DFT results

Formula	Space group	Functional	Formation energy [eV per atom]	lab value
lithium potassium molybdate	P63	r2SCAN	-2.31	-
Hf5Ag3B	P63/mcm	r²SCAN+rVV10	-0.11	-
Sc3Fe4AlGe	I212121	r2SCAN	-0.35	-
vanadium(III) chloride	R-3c	r²SCAN+U+rVV10	-1.43	VCl3 (R-3): formation enthalpy -561 kJ/mol (298 K)
Fe4GaN5	I-4	r2SCAN	-0.20	-
2M-tungsten disulfide	C2/m	r²SCAN+rVV10	-0.74	WS2 (hexagonal, P63/mmc): formation enthalpy -259.4 kJ/mol (298 K)
NpPd3	Pm-3m	PBE	-0.48	-
ErS2	P21/c	r2SCAN	-1.97	-
BaFeSi	P63/mmc	r2SCAN	-0.10	-
LiVO3	Cmce	r²SCAN+rVV10	-2.53	-
Cu3Au-type HfPt3	-	PBE	-1.07	HfPt3 (P63/mmc): formation enthalpy -513 kJ/mol (298 K)
Mg2VMoO6	R3	r2SCAN	-2.57	-
BaPt3Zn5	Cmcm	r²SCAN+rVV10	-0.57	-
Ba2CeBiO6	C2/m	r²SCAN+U	-2.75	-
potassium calcium fluoride	Pnma	PBE	-3.45	-
In2Sn7	R-3m	r2SCAN	0.09	-
LaInBr4	P2/c	optB86b-vdW	-1.54	-
rock-salt LaP	Fm-3m	r²SCAN+rVV10	-1.82	formation enthalpy -72.2 kcal/mol (NaCl type)
KMnFeO4	P21/m	r²SCAN+U	-1.87	-
FeTi2S5	Cmcm	PBEsol	-1.09	-
iron trialuminide	P63/mmc	PBEsol	-0.31	FeAl3 (C2/m): formation enthalpy -25 kcal/mol (298 K)
europium(II) metaborate	C2/c	r2SCAN	-2.86	-
MnFeSbO6	P42nm	r²SCAN+rVV10	-1.79	-
K2CdGe5S12	P1	r²SCAN+rVV10	-0.67	-
Ca2BiO2(AsO4)	Cmc21	r2SCAN	-2.31	-
cesium manganese fluoride	P63/mmc	r²SCAN+U	-2.95	-
TlInS2	R-3m	PBE	-0.53	-
MgSc2O4	Imma	PBE	-3.24	-
Mg2ScNbO6	R3	PBE	-2.92	-
Rb2CoBr4	P21/m	r²SCAN+U	-1.48	-
Y(OH)Se·H2O	Pmm2	r²SCAN+rVV10	-1.69	-
InAlTeO6	P312	r2SCAN	-1.97	-